## MgCsSb (P4/nmm, tetragonal), 300 K
r²SCAN+rVV10 results
median speed of heat-carrying phonons along the highest-κ direction: 1.3 km s⁻¹
median lifetime of heat-carrying phonons along the direction of highest thermal conductivity: 14 ps

## Ca4Al6O12Te (I-43m)
DFT (r2SCAN) results
wavenumber shift per unit pressure of the highest-lying mode: 8.0 cm-1/GPa
−d ln ω_max/d ln V: 0.82
smallest Gruneisen parameter of phonon modes at 50 cm-1 and above: -2.6
bulk modulus of elasticity: 94 GPa

## ordered Ge₀.₂₅Si₀.₇₅O₂ (P3₂21, trigonal)
DFT (r2SCAN) results
effective e_33 along the optimum direction: 0.20 C/m²
piezoelectric coefficient d_33 maximized over crystal orientation: 3.1 pC/N
highest shear-mode piezoelectric charge coefficient: 6.2 pC/N
absolute value of the hydrostatic piezoelectric charge coefficient: 0.0 pC/N
longitudinal g_max: 71.6 mV m/N
largest electromechanical coupling k_t²: 1.2 %

## CoSi3P3 (P21), at 300 K
DFT (r2SCAN) results
frequency at 50% cumulative lattice thermal conductivity for 100 nm grains: 130 cm-1
frequency at 90% cumulative lattice thermal conductivity for 100 nm grains: 221 cm-1